{"formula": "Sc5GaN6", "sg": "Pmmm", "xc": "PET-OMAD-S (machine-learned potential)", "softest optical mode frequency at q = 0 (negative if unstable) [cm^-1]": 94.39}
{"formula": "CdZn2S3", "sg": "P3m1", "case": "(11-20) plane strained biaxially by +2.4%", "xc": "PBEsol", "softest optical mode frequency at q = 0 (negative if unstable) [cm^-1]": 51.37, "direction-averaged lattice contribution to the thermal conductivity at 300 K [W/m·K]": 10.08, "κL (⊥ c, 300 K) [W/m·K]": 10.36, "lattice thermal conductivity κL along c at 300 K [W/m·K]": 9.513, "orientation-averaged phonon thermal conductivity at 300 K for isotopically pure material [W/m·K]": 10.54}